DFT results

formula & space group & system & lab value & theory & remark & result \\
\hline
orthorhombic ordered Si$_{0.5}$Ge$_{0.5}$ & Fmmm & -1.5% biaxial strain in the (001) plane & - & PBEsol on HSE06 bands with spin–orbit coupling & - & directionally averaged electron mobility at room temperature 6042 cm²/Vs; 300 K electron mobility averaged within the strain plane 5194 cm²/Vs; cross-plane electron mobility (normal to the strained plane, 300 K) 7738 cm²/Vs; hole mobility μ$_{h}$ at room temperature (averaged over directions) 1593 cm²/Vs; in-plane averaged hole mobility μ$_{h}$ (strained plane, T = 300 K) 1866 cm²/Vs; out-of-plane hole mobility at room temperature (normal to the strain plane) 1048 cm²/Vs \\
tetragonal ordered CdS$_{0.5}$Te$_{0.5}$ & P$\bar{4}$m2 & - & - & PBEsol on HSE06 bands with spin–orbit coupling & doubtful & directionally averaged electron mobility at room temperature 654.7 cm²/Vs; electron mobility in the ab plane at room temperature 649.6 cm²/Vs; 300 K electron mobility along the crystallographic c-axis 664.9 cm²/Vs; μ$_{n}$ (∥ stress, 300 K) 649.6 cm²/Vs; average μ$_{e}$ perpendicular to the stress direction at room temperature 657.3 cm²/Vs; hole mobility μ$_{h}$ at room temperature (averaged over directions) 101.7 cm²/Vs \\
tetragonal As1 Ca4 O1 P1 & I4mm & - & - & PBEsol on HSE06 bands with spin–orbit coupling & - & directionally averaged electron mobility at room temperature 91.06 cm²/Vs; electron mobility in the ab plane at room temperature 113.6 cm²/Vs; 300 K electron mobility along the crystallographic c-axis 45.90 cm²/Vs; hole mobility μ$_{h}$ at room temperature (averaged over directions) 32.37 cm²/Vs; μ$_{h}$,ab (300 K) 29.02 cm²/Vs; μ$_{h}$,c (300 K) 39.08 cm²/Vs \\
α-beryllia & - & -0.75% biaxial strain in the (11-20) plane & - & PBEsol on HSE06 bands with spin–orbit coupling & - & directionally averaged electron mobility at room temperature 438.6 cm²/Vs; 300 K electron mobility averaged within the strain plane 435.9 cm²/Vs; cross-plane electron mobility (normal to the strained plane, 300 K) 444.1 cm²/Vs \\
trigonal Mg2 N2 Sr1 & P$\bar{3}$m1 & +1.5% uniaxial strain along [1-100] & - & PBEsol on HSE06 bands with spin–orbit coupling & - & directionally averaged electron mobility at room temperature 317.5 cm²/Vs; μ$_{n}$ (∥ stress, 300 K) 295.1 cm²/Vs; average μ$_{e}$ perpendicular to the stress direction at room temperature 328.7 cm²/Vs \\
tetragonal Si2 Sn1 & I$\bar{4}$m2 & - & - & PBEsol on HSE06 bands with spin–orbit coupling & doubtful & directionally averaged electron mobility at room temperature 546.0 cm²/Vs; electron mobility in the ab plane at room temperature 790.5 cm²/Vs; 300 K electron mobility along the crystallographic c-axis 57.09 cm²/Vs; 300 K electron mobility averaged within the strain plane 790.5 cm²/Vs; cross-plane electron mobility (normal to the strained plane, 300 K) 57.09 cm²/Vs; μ$_{h}$,c (300 K) 3456 cm²/Vs \\
orthorhombic Hf1 O4 Sn1 & Cmmm & +1% biaxial strain in the (001) plane & - & PBEsol on HSE06 bands with spin–orbit coupling & - & directionally averaged electron mobility at room temperature 192.1 cm²/Vs; 300 K electron mobility averaged within the strain plane 181.3 cm²/Vs; cross-plane electron mobility (normal to the strained plane, 300 K) 213.7 cm²/Vs \\
1T-hafnium disulphide & - & - & - & PBEsol on HSE06 bands with spin–orbit coupling & - & directionally averaged electron mobility at room temperature 29.17 cm²/Vs; electron mobility in the ab plane at room temperature 37.53 cm²/Vs; 300 K electron mobility along the crystallographic c-axis 12.47 cm²/Vs; μ$_{n}$ (∥ stress, 300 K) 37.53 cm²/Vs; average μ$_{e}$ perpendicular to the stress direction at room temperature 25.00 cm²/Vs; hole mobility μ$_{h}$ at room temperature (averaged over directions) 21.81 cm²/Vs \\
tetragonal Al2 In1 N1 P2 & I$\bar{4}$m2 & -4.5% uniaxial strain along [001] & - & PBEsol on HSE06 bands with spin–orbit coupling & - & directionally averaged electron mobility at room temperature 1530 cm²/Vs; μ$_{n}$ (∥ stress, 300 K) 1982 cm²/Vs; average μ$_{e}$ perpendicular to the stress direction at room temperature 1304 cm²/Vs; hole mobility μ$_{h}$ at room temperature (averaged over directions) 140.9 cm²/Vs; hole mobility along the stress direction at room temperature 89.92 cm²/Vs; average hole mobility perpendicular to the stress at room temperature 166.4 cm²/Vs \\
cubic Al1 Hf1 Ir1 Os1 & F$\bar{4}$3m & - & - & PBEsol on HSE06 bands with spin–orbit coupling & - & directionally averaged electron mobility at room temperature 164.2 cm²/Vs; hole mobility μ$_{h}$ at room temperature (averaged over directions) 1519 cm²/Vs \\
rhombohedral ordered SrS$_{0.5}$Se$_{0.5}$ & R$\bar{3}$m & - & - & PBEsol on HSE06 bands with spin–orbit coupling & - & directionally averaged electron mobility at room temperature 50.40 cm²/Vs; electron mobility in the ab plane at room temperature 50.49 cm²/Vs; 300 K electron mobility along the crystallographic c-axis 50.23 cm²/Vs \\
tetragonal ordered Mg$_{0.5}$Zn$_{0.5}$O & P$\bar{4}$m2 & -2% uniaxial strain along [001] & - & PBEsol on HSE06 bands with spin–orbit coupling & - & directionally averaged electron mobility at room temperature 217.0 cm²/Vs; μ$_{n}$ (∥ stress, 300 K) 211.8 cm²/Vs; average μ$_{e}$ perpendicular to the stress direction at room temperature 219.6 cm²/Vs \\
CdInPS & R3m & -1.2% uniaxial strain along [0001] & - & PBEsol on HSE06 bands with spin–orbit coupling & - & directionally averaged electron mobility at room temperature 1224 cm²/Vs; μ$_{n}$ (∥ stress, 300 K) 1154 cm²/Vs; average μ$_{e}$ perpendicular to the stress direction at room temperature 1260 cm²/Vs; hole mobility μ$_{h}$ at room temperature (averaged over directions) 100.1 cm²/Vs; hole mobility along the stress direction at room temperature 29.94 cm²/Vs; average hole mobility perpendicular to the stress at room temperature 135.2 cm²/Vs \\
tetragonal Al1 Ga1 N4 Sc2 & I$\bar{4}$ & - & - & PBEsol on HSE06 bands with spin–orbit coupling & - & directionally averaged electron mobility at room temperature 93.54 cm²/Vs; electron mobility in the ab plane at room temperature 94.64 cm²/Vs; 300 K electron mobility along the crystallographic c-axis 91.36 cm²/Vs; 300 K electron mobility averaged within the strain plane 94.64 cm²/Vs; cross-plane electron mobility (normal to the strained plane, 300 K) 91.36 cm²/Vs \\
wurtzite aluminium nitride & P6$_{3}$mc & -0.8% biaxial strain in the (11-20) plane & unstrained AlN (P63mc): electron mobility 426 cm²/(V s); unstrained AlN (wurtzite, P63mc): hole mobility 14 cm²/(V s) (300 K, intrinsic) & PBEsol on HSE06 bands with spin–orbit coupling & - & directionally averaged electron mobility at room temperature 775.0 cm²/Vs; 300 K electron mobility averaged within the strain plane 705.2 cm²/Vs; cross-plane electron mobility (normal to the strained plane, 300 K) 914.7 cm²/Vs; hole mobility μ$_{h}$ at room temperature (averaged over directions) 73.39 cm²/Vs; in-plane averaged hole mobility μ$_{h}$ (strained plane, T = 300 K) 94.14 cm²/Vs; out-of-plane hole mobility at room temperature (normal to the strain plane) 31.89 cm²/Vs \\
TiSi3C4 & Amm2 & - & - & PBEsol on HSE06 bands with spin–orbit coupling & - & directionally averaged electron mobility at room temperature 651.1 cm²/Vs \\